DFT results

interfacial Zr in the Cu(111)/Ta-TaN(0001) coincidence interface (Ta-terminated TaN, WC structure type), one solute atom per 0.66 nm², matched at 4:3 surface cells, rotated by 30°, TaN strained by -0.6% and -0.6% / DFT-r2SCAN (remark: not checked against measurements; an idealized interface, with no sites tried inside the TaN) / solute binding energy at the most stable site relative to a substitutional site in bulk Cu, negative if bound: -0.26 eV
Au solute atom in the Σ9 (221)/[1-10] symmetric tilt GB of face-centred cubic Cu, one solute atom per 0.77 nm² / RPBE (remark: the same calculation in r2SCAN missed its lab check) / solute binding energy at the most stable site relative to a substitutional site in bulk Cu, negative if bound: -0.17 eV
Bi at the Cu(111)/TiN(111) coincidence interface with Ti-terminated TiN, one solute atom per 0.66 nm², matched at 4:3 surface cells, rotated by 30°, TiN strained by -2.4% and -2.4% / RPBE (remark: not checked against measurements; an idealized interface, with no sites tried inside the TiN) / solute binding energy at the most stable site relative to a substitutional site in bulk Cu, negative if bound: -0.47 eV
interfacial Sn in the Cu(111)/Al2O3(0001) coincidence interface (alpha polymorph of Al2O3, O-terminated), one solute atom per 0.72 nm², matched at 13:4 surface cells, rotated by 13.9°, Al2O3 strained by -4.2% and -4.2% / DFT-r2SCAN (remark: not checked against measurements; an idealized interface, with no sites tried inside the Al2O3; the host has moments that may be an artifact) / solute binding energy at the most stable site relative to a substitutional site in bulk Cu, negative if bound: -1.74 eV